First-principles data

When a (0001)-oriented surface of D019 Ni3Sn (t_film = 4.2 Å) is calculated with PBEsol, the mean nearest-neighbour (NN) spacing is 2.471 Å, the film thickness (nucleus to nucleus) is 2.574 Å and the minimum interatomic distance is 2.416 Å.
We ran WC on cubic NiSiV in F-43m, #216 and found that its computed energy gap is 0.00 eV.